DFT results

Within r²SCAN, Ag2BeSiS4 (I-4) (remark: signs depend on the cell's orientation) is found to have an ionic part of the EO coefficient r41 of -1.10 pm/V, an ionic part of the EO coefficient r63 of -0.98 pm/V, an ionic part of the EO coefficient r13 of -0.15 pm/V and an ionic part of the EO coefficient r51 of 0.12 pm/V.
Within r²SCAN, DyNiSb (F-43m) (remark: signs depend on the cell's orientation) is found to have an ionic part of the EO coefficient r41 of -0.72 pm/V.
SrGeO3 (P2_12_12_1) was studied in r²SCAN (remark: signs depend on the cell's orientation), where its ionic part of the EO coefficient r63 equals 0.47 pm/V, its ionic part of the EO coefficient r52 equals 0.37 pm/V and its ionic part of the EO coefficient r41 equals 0.30 pm/V.
epsilon-VO(PO4) (Cc) was studied in r²SCAN (remark: signs depend on the cell's orientation), where its ionic part of the EO coefficient r33 equals 6.41 pm/V, its ionic part of the EO coefficient r11 equals 3.90 pm/V, its ionic part of the EO coefficient r51 equals 2.24 pm/V, its ionic part of the EO coefficient r42 equals 1.97 pm/V, its ionic part of the EO coefficient r31 equals -1.60 pm/V and its ionic part of the EO coefficient r62 equals 0.90 pm/V.